1. Si dangling bond (backed by three Si) with added S near the interface of SiO2 on Si0.75Ge0.25(001) strained to Si, d_int = 0.8 Å (in Si0.75Ge0.25, from interface #2): r2SCAN meta-GGA (remark: one site in one model; a lower structure may be missing; the passivant also bonds to other atoms; the defect moves or rebonds away from this site; its depth differs with its charge; the same calculation in HSE06 missed its lab check) ε(+1/-1) − E_VBM, Si0.75Ge0.25 0.46 eV